We ran r²SCAN on ScMnFe$_5$InSn$_5$ [Cmmm] and found that its volume is 17 Å³/atom.
When a (010)-oriented HfGeSi surface [Cmcm] is calculated with r²SCAN (remark: on (010), next to Ge and Hf), the barrier to splitting gaseous H2 in r2SCAN is 0.7 eV, the transition-state energy for splitting H2 in r2SCAN is 0.70 eV and the energy of H2's fragments side by side in r2SCAN is 0.64 eV.
When a (11$\bar{2}$0)-oriented NaCdAs$_7$O$_{18}$ surface [R3m] is calculated with r2SCAN+rVV10, the surface energy is 1.1 J/m2.
When strontium orthogermanate [Fddd] is calculated with r²SCAN, the volume is 16 Å³/atom.
We ran r²SCAN on dysprosium(III) iodate [P2$_1$/c] (remark: 4f moments left out) and found that its magnetic moment is 0.0 μB/atom.
When BaHf(PO$_4$)$_2$ [C2/m] is calculated with r²SCAN, the magnetic moment is 0.0 μB/atom.
We ran r²SCAN on a (110)-oriented NbPd$_2$ surface [I4/mmm] and found that its surface energy is 1.9 J/m2.
When aluminium iodate [P6$_3$] is calculated with r²SCAN, the hole self-trapping energy is 0.65 eV and the depth of the self-trapped hole's level is 2.05 eV.
We ran r²SCAN on a (111)-oriented FeOsIrGe surface [F$\bar{4}$3m] and found that its surface energy is 1.9 J/m2.
When Hg$_3$CdSe$_4$ [Pmn2$_1$] is calculated with HSE, the theoretical band gap is 0.3 eV.
When Cs18Ti4O17 [P21/c] is calculated with r²SCAN, the bulk modulus is 25 GPa.
When Fe$_7$Co$_{11}$ [Cmmm] is calculated with r²SCAN, the density is 8.49 g/cm³, the energy above competing phases is 46 meV/atom, the cohesive energy is 4.83 eV/atom and the states at Fermi level is 0.60 per eV per atom.
We ran HSE06+D3 on TlInO$_2$(OH)$_2$ [P2$_1$/c] and found that its theoretical least direct gap is 1.97 eV, its theoretical band gap with spin-orbit coupling is 1.91 eV, its density is 7.71 g/cm³ and its energy above competing phases is 9 meV/atom.
When RaIrGa$_4$ [Pmma] is calculated with GGA-PBEsol, the formation energy is -0.4 eV/atom.
When a (001)-oriented K$_3$Cu$_2$Au$_{11}$ surface [C2/m] is calculated with r²SCAN, the work function is 2.8 eV.
We ran r2SCAN+rVV10 on ZnInAsTe [Pmn2$_1$] and found that its binding energy of a hydrogen-like donor is 5.2 meV, its orbital radius of a hydrogen-like donor is 108.5 Å and its static permittivity that screens a point charge is 12.7.
We ran r²SCAN on a neutral O vacancy in MgIrO4 [P21/c] (O-rich) and found that its formation energy is 2.0 eV.
When Y7InN7 [P4/nmm] is calculated with r²SCAN, the volume is 16 Å³/atom.
We ran HSE on inverse spinel Mg2SnO4 [Imma] and found that its theoretical least direct gap is 4.53 eV, its theoretical band gap with spin-orbit coupling is 4.53 eV, its density is 4.77 g/cm³ and its energy above competing phases is 10 meV/atom. In experiments on Mg2SnO4 (Fd-3m), the density is 4.74 g/cm³.
When La$_3$GdW$_6$O$_{23}$S [P1] is calculated with r²SCAN, the shear modulus is 28 GPa and the Young's modulus is 73 GPa.
We ran r²SCAN on the (01-11) surface of Nb2C [P-3m1] and found that its work function is 4.3 eV.
We ran r²SCAN on a neutral vacant Y site ($\mathrm{Va_{Y}}$) in Y$_2$FeOs$_3$Si$_4$ [P$\bar{4}$m2] (Y-rich chemical potentials) and found that its formation energy is 4.9 eV.
We ran r²SCAN on CsSc$_2$W$_6$Si$_6$N$_{18}$ [C2/m] and found that its magnetic moment is 0.0 μB/atom.
We ran HSE on Hf$_2$N$_2$Te [C2/c] and found that its theoretical least direct gap is 2.13 eV and its theoretical band gap with spin-orbit coupling is 1.95 eV.